| crystal | system | theory | remark | result |
|---|---|---|---|---|
| gaseous GeCl3(NEt2) | name: trichloro(diethylamino)germane | PBE0-D3(BJ)//ωB97X-D3(BJ) | not checked against measurements | vertical ionization energy 8.72 eV; adiabatic electron affinity 1.42 eV; anion vertical detachment energy 3.07 eV |
| gaseous AlEt | name: ethylaluminium | PBE0-D3(BJ)//ωB97X-D3(BJ) | - | vertical ionization energy 7.43 eV; adiabatic ionization energy 7.33 eV |
| gaseous Mo(OH)3 | name: trihydroxomolybdenum | CCSD(T)//ωB97X-D3(BJ) | not checked against measurements | vertical ionization energy 8.40 eV |
| gaseous TeCl(SH) | name: chloro(sulfanyl)tellurium | ωB97M-V//ωB97X-D3(BJ) | not checked against measurements | vertical ionization energy 8.81 eV; adiabatic ionization energy 8.60 eV; vertical electron affinity 0.55 eV; adiabatic electron affinity 1.99 eV; anion vertical detachment energy 3.53 eV |
| gaseous TiOCl2 | name: dichlorooxotitanium | r2SCAN-D4//ωB97X-D3(BJ) | not checked against measurements | vertical ionization energy 11.15 eV; adiabatic ionization energy 10.90 eV; vertical electron affinity 2.14 eV; adiabatic electron affinity 2.42 eV; anion vertical detachment energy 2.66 eV |
| gaseous SeCl(NMe2) | name: chloro(dimethylamido)selenium | PBE0-D3(BJ)//ωB97X-D3(BJ) | not checked against measurements | vertical ionization energy 8.62 eV; adiabatic ionization energy 8.01 eV; adiabatic electron affinity (the anion is in loosely held pieces) 1.61 eV; anion vertical detachment energy (the anion is in loosely held pieces) 3.76 eV |
| gaseous Ni(NH2)2 | name: diamidonickel | r2SCAN-D4//ωB97X-D3(BJ) | not checked against measurements | vertical ionization energy 8.05 eV; vertical electron affinity 1.06 eV |
| gaseous Co(SiH3)(CO) | name: carbonyl(silyl)cobalt | r2SCAN-D4//ωB97X-D3(BJ) | not checked against measurements | vertical ionization energy 8.77 eV; adiabatic ionization energy 7.48 eV; vertical electron affinity 1.38 eV; adiabatic electron affinity 1.79 eV |
| gaseous TiCp | name: (cyclopentadienyl)titanium | r2SCAN-D4//ωB97X-D3(BJ) | not checked against measurements; a ground state's spin is unsure | vertical ionization energy 5.60 eV; adiabatic ionization energy 5.53 eV |
| gaseous Pt(PF3)2 | name: bis(trifluorophosphine)platinum | PBE0-D3(BJ)//ωB97X-D3(BJ) | not checked against measurements | vertical ionization energy 9.19 eV; adiabatic ionization energy 8.52 eV; vertical electron affinity 0.76 eV; adiabatic electron affinity 1.13 eV; anion vertical detachment energy 1.47 eV |
| gaseous THF | name: tetrahydrofuran | r2SCAN-D4//ωB97X-D3(BJ) | this method's mean absolute error is over its lab check's limit | vertical ionization energy 9.15 eV |
| gaseous Si(nPr)(OMe)2 | name: dimethoxo(propyl)silicon | CCSD(T)//ωB97X-D3(BJ) | not checked against measurements | vertical ionization energy 7.12 eV; adiabatic ionization energy 5.77 eV; vertical electron affinity 0.45 eV; adiabatic electron affinity 1.23 eV; anion vertical detachment energy 1.97 eV |
| gaseous SiCl2(OH2) | name: aquadichlorosilicon | ωB97M-V//ωB97X-D3(BJ) | not checked against measurements | vertical ionization energy 9.22 eV; adiabatic ionization energy 8.27 eV; adiabatic electron affinity (the anion is in loosely held pieces) 1.01 eV; anion vertical detachment energy (the anion is in loosely held pieces) 1.72 eV |
| gaseous HfCl3(OiPr) | name: trichloro(isopropoxo)hafnium | ωB97M-V//ωB97X-D3(BJ) | not checked against measurements | vertical ionization energy 10.96 eV; adiabatic ionization energy 10.11 eV; adiabatic electron affinity 0.61 eV; anion vertical detachment energy 2.03 eV |
| gaseous TeH(SMe) | name: hydrido(methanethiolato)tellurium | ωB97M-V//ωB97X-D3(BJ) | not checked against measurements | vertical ionization energy 8.63 eV; adiabatic ionization energy 8.09 eV; adiabatic electron affinity 0.82 eV; anion vertical detachment energy 1.78 eV |
| gaseous Ga(OH)2 | name: dihydroxogallium | PBE0-D3(BJ)//ωB97X-D3(BJ) | not checked against measurements | vertical ionization energy 8.81 eV; adiabatic ionization energy 7.80 eV; vertical electron affinity 1.49 eV; adiabatic electron affinity 1.95 eV; anion vertical detachment energy 2.38 eV |
| gaseous AlH(nBu) | name: butylhydridoaluminium | PBE0-D3(BJ)//ωB97X-D3(BJ) | not checked against measurements | vertical ionization energy 7.01 eV; vertical electron affinity 0.44 eV; adiabatic electron affinity 0.85 eV; anion vertical detachment energy 1.13 eV |
| gaseous GeMe3(NH2) | name: aminotrimethylgermane | r2SCAN-D4//ωB97X-D3(BJ) | not checked against measurements | vertical ionization energy 8.68 eV; adiabatic ionization energy 8.17 eV |
| gaseous GaCl2(OSiMe3) | name: dichloro(trimethylsiloxo)gallium | r2SCAN-D4//ωB97X-D3(BJ) | not checked against measurements | vertical ionization energy 9.76 eV; adiabatic ionization energy 9.05 eV; vertical electron affinity 0.30 eV; adiabatic electron affinity 1.76 eV; anion vertical detachment energy 3.24 eV |
| gaseous InEt3 | name: triethylindium | PBE0-D3(BJ)//ωB97X-D3(BJ) | not checked against measurements | vertical ionization energy 8.07 eV; adiabatic ionization energy 7.24 eV; adiabatic electron affinity 0.33 eV; anion vertical detachment energy 1.03 eV |
| gaseous AlMe(OMe)2 | name: dimethoxo(methyl)aluminium | ωB97M-V//ωB97X-D3(BJ) | not checked against measurements | vertical ionization energy 10.14 eV; adiabatic ionization energy 9.48 eV |
| gaseous SnCl3I | name: trichloroiodotin | B2GP-PLYP-D3(BJ)//ωB97X-D3(BJ) | not checked against measurements | vertical ionization energy 10.39 eV; adiabatic ionization energy 9.87 eV; adiabatic electron affinity 2.62 eV |
| gaseous GaH3(NH3) | name: amminetrihydridogallium | r2SCAN-D4//ωB97X-D3(BJ) | not checked against measurements | vertical ionization energy 9.72 eV; adiabatic ionization energy (the cation is in loosely held pieces) 8.50 eV |
| gaseous AuCl(NH3) | name: amminechlorogold | ωB97M-V//ωB97X-D3(BJ) | not checked against measurements | vertical ionization energy 9.15 eV; adiabatic ionization energy 9.09 eV; vertical electron affinity 0.26 eV; adiabatic electron affinity (the anion is in loosely held pieces) 0.39 eV; anion vertical detachment energy (the anion is in loosely held pieces) 2.47 eV |